Compound  System  Theory  Remark  Result
8-formula-unit anatase TiO$_2$ cell containing 2 substitutional Sc_Ti and 2 interstitial Li_i  minimum-energy configuration among those examined, no residual stress, sp. gr. P-1, anatase parent-cell axes (a ≤ b), monodomain at constant strain and 0 K  r2SCAN+rVV10 with PBEsol's Born charges and ε∞  this method missed its lab check; functionals give different space groups  large-signal permittivity along b over ±1 MV/cm 115; P(1 MV/cm) − P(0) along b 10.10 μC/cm²; W$_{st}$ (1 MV/cm, E ∥ b) 3.95 J/cm³
Ruddlesden-Popper Sr$_2$TiO$_4$ supercell (4 f.u.) containing 1 La and 1 Na on the Sr sublattice  lowest arrangement found, stress-free, space group Cm, the ideal Ruddlesden-Popper cell's axes a ≤ b, single domain at 0 K and fixed strain  PBEsol  the same calculation in r2SCAN+rVV10 missed its lab check; the cell is polar, so this may be a frozen ferroelectric's response  ΔD/(ε$_0$ ΔE) along a between E = ±1 MV/cm 68.7; field-induced polarization along a at 1 MV/cm 6.00 μC/cm²; a-axis stored energy density U at 1 MV/cm 2.97 J/cm³
LaScO$_3$ in its perovskite form  (001) thin film, -2% in-plane biaxial strain, P21/m, pseudocubic setting with a ≤ b, single domain, clamped cell, 0 K  PBEsol  not checked against measurements  through-thickness large-signal dielectric constant κ for a ±1 MV/cm field swing 34.2; out-of-plane ΔP at 1 MV/cm 2.94 μC/cm²; out-of-plane energy storage density at 1 MV/cm 1.47 J/cm³
perovskite CaTiO$_3$ with 2 substitutional Al_Ti and 1 V_O in 8 formula units  0 K clamped monodomain response, lowest-energy atomic arrangement found, zero-stress geometry in P1, axes a$_{pc}$ ≤ b$_{pc}$ ≤ c$_{pc}$  r2SCAN+rVV10 with PBEsol's Born charges and ε∞  this method missed its lab check; the cell is polar, so this may be a frozen ferroelectric's response; r2SCAN+rVV10 overestimates undoped CaTiO3's permittivity  effective k value along c over ±1 MV/cm 147; induced polarization P$_{ind}$ at E = 1 MV/cm (along c, stiffer polarity) 11.39 μC/cm²; W$_{st}$ at 1 MV/cm (along c, stiffer sense) 4.61 J/cm³; induced polarization P$_{ind}$ at E = 1 MV/cm (along c, softer polarity) 14.42 μC/cm²; volumetric energy density stored on charging to 1 MV/cm along c with the softer bias polarity 5.22 J/cm³